Computed values

* wurtzite Al0.75Sc0.25N with La on 16.7% of the cation sites, stress-free, one quasi-random Al28Sc12La8N48 cell: LDA open-circuit longitudinal sound velocity along the c axis 7.42 km/s
* wurtzite ZnO with Mg on 25% of the cation sites, with the dopants filling adjacent basal planes in turn, stress-free, Zn36Mg12O48 cell: r2SCAN (remark: not checked against measurements) open-circuit longitudinal sound velocity along the c axis 6.75 km/s